DFT results

Compound & Space group & System & Method & Remark & Result \\
\hline
TiHf3S5Se3 & Cm & substitutional bromine on the selenium site (next to 2 Hf and 1 Ti), 1-in-9 replacement & optB88-vdW & doubtful: it includes the strain energy of another functional's geometry & substitution energy -0.76 eV \\
Al2Rh3Mo & P4/mmm & - & MACE-MPA-0 (machine-learned potential) & - & frequency of the lowest Γ-point optical mode (negative values denote imaginary frequencies) 91.45 cm-1 \\
AgScBaS2Se & Cmcm & - & r²SCAN & - & hole effective mass mh* harmonically averaged over directions 0.586 m₀ \\
AlFeBi2O6 & R-3 & neutral bismuth vacancy, 40 atoms per supercell & r²SCAN & not the ground state & mean outward relaxation of the nearest neighbours around the defect 0.206 Å; maximum change in position of a host atom 0.262 Å \\
Au10IrAg & P-1 & - & SevenNet-0 (machine-learned potential) & - & enthalpy of formation 0.10 eV per atom \\
MoKPO5Cl(100) slab & P4/nmm & d_slab = 12.9 Å & HSE06 & - & ionization energy 6.61 eV \\
Sn3S4Se2 & R3 & ultrathin sheet, 3 layers thick & HSE06+D3 & - & computed direct gap Eg,dir 2.022 eV \\
Al2Ag5 & R-3m & - & PBEsol & - & bulk elastic modulus 112 GPa \\
BaLaZn2Si2 & P-3m1 & Rb substituting for Ba, 25% Rb & HISS & - & electronic density of states near the Fermi level (within about 0.4 eV) 0.344 states/eV per atom \\
PdNb2(100) slab & I4/mcm & d_slab = 9.5 Å & r²SCAN & - & work function φ 4.13 eV \\
SrCsSbBr6(11-20) slab & P312 & d_slab = 15.2 Å & r²SCAN & - & average nearest-neighbour interatomic distance 2.883 Å; distance between the top and bottom atomic planes of the slab 13.80 Å; shortest interatomic distance 2.514 Å \\
TiNi4Al5 & P4/mmm & (110) surface, 8.1 Å film & HSE06 & - & computed band gap Eg 0.00 eV \\
GeHfO3 & R3m & - & PBEsol & - & enthalpy of formation -2.51 eV per atom \\
Ni3TlO6(010) slab & C2/m & d_slab = 12.7 Å & r²SCAN & - & maximum atom-resolved spin moment 0.816 μB \\
HgCd5S3Se3 & Cm & substitutional indium on the cadmium site (site 1 of 5), 1-in-15 replacement & PBEsol & - & substitution energy 0.58 eV \\
SnKFI2 & P21/m & ultrathin sheet, thickness 1 layer & LDA & - & ionization energy 5.67 eV \\